Task: estimate the r2SCAN meta-GGA result for HfPdSi in P21/m.
Answer: lattice parameter a 6.573 Å, lattice constant b 3.899 Å and unit cell dimension c 11.27 Å

Task: estimate the r²SCAN+rVV10 result for a two-dimensional (2D) nanosheet of Ge2Te3 in R-3m (2-layer) (remark: doubtful: two programs disagree under rev-vdW-DF2).
Answer: distance between the outermost atomic planes 16.88 Å and average spacing between adjacent layers 10.03 Å

Q: What does r²SCAN+SOC give for Hf substituting for Ta in TaIr4Al5 in P4/mmm (1 in 4)?
A: The density of states within about 0.4 eV of the Fermi energy is 0.236 states/eV per atom.

Q: What does GGA-PBEsol give for Ca3Pd2 in P4/mbm?
A: The lowest optical phonon frequency at Γ (imaginary shown as negative) is 68.98 cm^-1.

Q: What does HSE06 hybrid DFT give for a neutral Se-on-S antisite defect in Y6PSe3S2 in C2/m (simulation box of 36 atoms)?
A: The density of states within about 0.4 eV of the Fermi energy is 0.323 states/eV per atom.

Task: estimate the r²SCAN+SOC result for a (1 1 0)-oriented surface of La2BiTe in I41/amd (t_film = 9.2 Å).
Answer: surface energy per unit area 0.85 J m-2

Q: What does r²SCAN+D3(BJ)-ATM give for neutral H in an interstitial position in vanadium monoxide (VO) in P4/nmm (simulation box of 32 atoms) (remark: doubtful: the cells may differ in a second way, such as a distortion that only some of them made, so their differences needn't come from the stated change)?
A: The density of states within about 0.4 eV of the Fermi energy is 0.303 states/eV per atom.

Q: What does r2SCAN meta-GGA give for BSeS in P-1 (remark: doubtful)?
A: The average electron effective mass is 2.50 m_e.

Q: What does r2SCAN meta-GGA give for La substituting for Ca in SrCaPI in R3m (1 in 7)?
A: The theoretical largest Eg near the Fermi energy is 1.806 eV and the theoretical occupied-unoccupied gap is 0.000 eV.

Q: What does GGA-PBEsol give for a (0 1 0)-oriented surface of Ag2SiTe3 in P21/c (t_film = 7.3 Å)?
A: The VBM depth below vacuum is 5.04 eV.

Q: What does r2SCAN meta-GGA give for Ca3MgAg2 in P4/mmm?
A: The volume per atom is 27.2 A^3/atom.

Task: estimate the mBEEF result for Zr2Fe3Ge in P63/mmc.
Answer: density of states within about 0.4 eV of the Fermi energy 0.508 states/eV per atom, near-EF spin polarization -10.06 % and maximum site-projected spin moment 2.211 μ_B

Q: What does GGA-PBEsol give for Ta-site Ti (next to 8 Ta) in Ta8Pt in Fmmm (sublattice concentration 1/32)?
A: The substitutional energy is 0.13 eV.

Task: estimate the r2SCAN meta-GGA result for Ca-site Zr in CaLa5 in P4/mmm (sublattice concentration 1/4).
Answer: lattice parameter a 3.795 Å, unit cell dimension c 15.34 Å, mean dopant-site bond length (CN = 12) 3.608 Å and relative variation of the volume per atom -3.409 %

Task: estimate the DFT-LDA result for Al-site Cd in tialite (aluminium titanate) (sublattice concentration 1/12).
Answer: total magnetic moment per cell 1 μ_B and maximum site-projected spin moment 0.221 μ_B

Q: What does HSE06 hybrid DFT give for a (0 1 0)-oriented surface of strontium orthogermanate (Sr2GeO4) in Fddd (t_film = 10.4 Å)?
A: The VBM depth below vacuum is 6.20 eV.

Task: estimate the r2SCAN meta-GGA result for a (11-20)-oriented surface of RaCd2As2 in P-3m1 (t_film = 4.5 Å).
Answer: surface energy per unit area 0.52 J m-2

Q: What does r2SCAN meta-GGA give for a neutral Hf vacancy in HfRu2In in P4/mmm (32-atom cell)?
A: The density of states within about 0.4 eV of the Fermi energy is 0.799 states/eV per atom.

Q: What does PBEsol+SOC give for Sc4FeCo3 in I4/mmm?
A: The theoretical energy band gap is 0.00 eV.

Task: estimate the r2SCAN meta-GGA result for CoCuSn3 in P63mc.
Answer: enthalpy of formation 0.05 eV/atom

Task: estimate the GGA-PBEsol result for a neutral Si vacancy in Mo2SiGe3 in Cm (36-atom cell, from the pure elements).
Answer: defect formation energy 2.50 eV

Q: What does r2SCAN meta-GGA give for a neutral native C interstitial in Zr6CN2 in P-31m (simulation box of 27 atoms)?
A: The largest host-atom relaxation distance is 0.112 Å.

Q: What does GGA-PBEsol give for C-site Ge (site 4 of 4) in Ta7NbC4 in P3m1 (sublattice concentration 1/16) (remark: doubtful)?
A: The substitutional energy is 4.98 eV.

Q: What does rev-vdW-DF2 give for ZrHf2SeS5 in Cm?
A: The directional harmonic mean hole mass ⟨1/mh*⟩⁻¹ is 0.648 m_e, the arithmetic mean of the Voigt and Reuss shear moduli is 26.10 GPa, the Hill-averaged Young's modulus is 63.35 GPa, the ω_max(Γ) of the simulation cell is 315.7 cm^-1, the excess enthalpy over a mechanical mixture of P-31m ZrHf2Se6 and P-31m ZrHf2S6 is 1.401 meV/atom and the Hill-averaged Poisson ratio is 0.214.